| formula | symmetry | case | functional | remark | result |
|---|---|---|---|---|---|
| AlH(CH₃) adsorbate on Al/Ni-terminated NiAl(110) with a preadsorbed Me-amd density of 3.0 nm⁻² | - | 1.64 nm² cell, Me-amd: N,N'-dimethylacetamidinate | r²SCAN+rVV10//rev-vdW-DF2 | the same calculation in rev-vdW-DF2 missed its lab check on clean surfaces; the clean surface's cell may differ in width | shift in adsorption energy vs. the clean surface (positive if weaker) 0.02 eV |
| MoSi2 | I4/mmm | B trapped at a vacancy of Si, B next to 5 Si and 5 Mo | r2SCAN | - | nearest B–Si separation 2.38 Å; nearest B–Mo separation 2.51 Å; distance from B to the nearest ideal Si lattice site (vacant) 0.14 Å |
| (0001) surface of β-Si₃N₄ bearing 6.0 NH₂ and 6.0 NH per square nanometer | - | band of the Si-N stretch of NH2 bonded to Si (3 modes per cell) at the reacting site before the step N-H* + Mo(NtBu)2(NMe2)2 → N-Mo(NtBu)2(NMe2)* + HNMe2, 1.5 nm² cell | rev-vdW-DF2 | - | mean length of the bonds involved in the stretch 1.741 Å |
| ZrF₄⁻ + AsH₃⁺ ion-pair channel of gas-phase ZrF₄(AsH₃) under electron impact | - | - | CCSD(T)//ωB97X-D3(BJ) | not checked against measurements | thermodynamic threshold (T = 0 K) 9.43 eV |